Computed values

UAu₂Ge₂ in #139 / SevenNet-0 (machine-learned potential) (remark: not the ground state; without LO-TO splitting) / top optical phonon: 300 cm-1
Pd₂Au₈InSn in #2, -2.25% equibiaxial strain in (001) / GGA-PBEsol / calculated band gap: 0.0 eV
Fe₅Co₂Ni in #139, -1% equibiaxial strain in (001) / GGA-PBEsol / density of states within about 0.2 eV of the Fermi level: 0.887 states/eV per atom / spin polarisation near the Fermi level: -63.47 % / largest spin moment on one atom: 2.640 μB / energy relative to the unstrained cell: 1.556 meV/atom / mean in-plane stress, positive in tension: -2.062 GPa
AuAlSe₂ in #122 / HSE / volume: 24 Å³/atom
Hg2Cd2S3Te in P4mm / PBEsol+D3(BJ) (remark: doubtful: it includes the strain energy of another functional's geometry) / energy of formation: -0.3 eV/atom
ScAu₄As₂ in #136 / MACE-MPA-0 (machine-learned potential) (remark: without LO-TO splitting) / top optical phonon: 174 cm-1
Ba₂ZnAg₃Sn₄ in #115, same cell size and shape as Ba₂MgAg₃Sn₄ / optB88-vdW / density of states within about 0.2 eV of the Fermi level: 0.437 states/eV per atom
TiCo in Pm-3m, -2.4% uniaxial strain along [111] / MEAM (force field) / volume: 12 Å³/atom
SrZnO₂ in #123 / PET-OMat-S (machine-learned potential) / bulk modulus: 97 GPa
NbWMo₆ in #123 / DFT-LDA / density of states within about 0.2 eV of the Fermi level: 0.537 states/eV per atom
CoPdS₂ in #187 / HSE / lowest optical phonon at the zone centre (negative if imaginary): 85.15 cm⁻¹
FePt₃ in #139, +0.75% equibiaxial strain in (001) / GGA-PBEsol (remark: doubtful) / magnetocrystalline anisotropy (positive for an easy axis): -0.181 meV/atom / magnetocrystalline anisotropy per volume (positive for an easy axis): -2.017 MJ/m³; vs measured: FePt3 (chemically disordered, Fm-3m): magnetic anisotropy constant = 0.006 MJ/m³ (film, uniaxial Ku, disordered by ion irradiation)
Mg₆Si₂NF in #225 / PET-MAD-S 1.6 (machine-learned potential) / energy of formation: -0.8 eV/atom
Sr2Os4GeP3 in Amm2, at 6 GPa / r²SCAN / lattice constant a: 5.812 Å / lattice constant b: 5.813 Å / lattice constant c: 10.25 Å / density: 10.56 g/cm³ / mean distance to the nearest neighbour: 2.501 Å / shortest distance from Os to its first shell of neighbours: 2.311 Å
NiCrSb₂ in #194, same cell size and shape as NiWSb₂ / r²SCAN / net moment: 0.8 μB/atom
CaSiF₆ in #148 / PBE0 / onset of strong absorption (10 per μm): 11.42 eV / reflectance at 589 nm: 2.130 % / refractive index at 589 nm: 1.342 / extinction coefficient at 589 nm: 0.000 / refractive index at 193 nm: 1.382 / extinction coefficient at 193 nm: 0.000
YFeIrSi₂ in #119, -1% equibiaxial strain in (001) / r²SCAN+rVV10 / volume: 15 Å³/atom
Ta₃SnSi in #65 / DFT-LDA (remark: doubtful: it includes the strain energy of another functional's geometry) / energy of formation: -0.2 eV/atom
Ta₅Mn₄Ni in #123 / GGA-PBEsol (remark: without LO-TO splitting) / top optical phonon: 288 cm-1
argyrodite Li₆PO₅Br, +1% equibiaxial strain in (001) / DD-PBE0 / calculated smallest direct gap: 8.624 eV
Mo2Ag2NiAl3 in P4mm / EAM (force field) / volume: 16 Å³/atom
BaMn₂NP in #63, external pressure of 10 GPa / mBEEF (remark: not the ground state; doubtful: the result may owe much to the strain of another method's geometry) / net moment: 0.8 μB/atom
MgY₂ in #139 / HSE / density of states within about 0.2 eV of the Fermi level: 0.732 states/eV per atom / mean Fermi velocity: 2.879 10⁵ m/s / shear modulus (Hill average): 33.29 GPa / Young's modulus (Hill average): 79.30 GPa / elastic constant C11: 74.51 GPa / elastic constant C12: 28.92 GPa
Mn2SiGe in P21 / r²SCAN (remark: doubtful) / energy of formation: -0.2 eV/atom